Calculated properties

## NbNi3, slab model of the (001) surface, with a thickness of about 14 Å
DFT-PBEsol results
calculated energy band gap: 0.00 eV

## RaCa2As2 (No. 164), (11-20) slab, slab thickness = 12.2 Å
HISS+SOC results
calculated energy band gap: 1.59 eV

## BaGa2Ge2 (I4/mmm), (100) surface, 17.8 Å film
HSE12s results
calculated energy band gap: 0.00 eV

## LaFeSnN (No. 129)
DFT-HSE06 results
calculated energy band gap: 0.00 eV

## CdBr2 (No. 166), 2D slab, 4-layer-thick film
optB86b-vdW results
calculated energy band gap: 2.88 eV

## Co2Pt2Ni5 (No. 12)
BLYP results
calculated energy band gap: 0.00 eV

## FeCo4Ni4 (No. 139), (0 0 1) slab, slab thickness = 5.2 Å
DFT-PBEsol results
calculated energy band gap: 0.00 eV

## Zr4ZnIn (No. 12), (1 1 0) slab, slab thickness = 3.6 Å
DFT-r2SCAN results
calculated energy band gap: 0.00 eV

## Co3Zn (No. 187), (11-20) slab, slab thickness = 6.3 Å
DFT-r2SCAN results
calculated energy band gap: 0.00 eV

## Rh2Ga2Ge (No. 164), (10-10) slab, slab thickness = 7.2 Å
DFT-r2SCAN results
calculated energy band gap: 0.00 eV

## ScV2 (No. 139), (1 0 0) slab, slab thickness = 7.9 Å
DFT-HSE06 results
calculated energy band gap: 0.00 eV

## Hg2Zn8S2Te3Se5 (No. 5)
DFT-r2SCAN results
calculated energy band gap: 0.99 eV

## Sc2InAlN4 (No. 99), (1 1 0) slab, slab thickness = 4.5 Å
DFT-HSE06 results
calculated energy band gap: 2.39 eV

## Ga4P3Sb (No. 8), (0 1 0) slab, slab thickness = 7.9 Å
HISS+SOC results
calculated energy band gap: 1.90 eV

## Ti4Fe (I4/m), (100) surface, 3.5 Å film
DFT-HSE06 results
calculated energy band gap: 0.00 eV

## La5NS4 (No. 139), (1 1 0) slab, slab thickness = 11.5 Å
HISS results
calculated energy band gap: 0.00 eV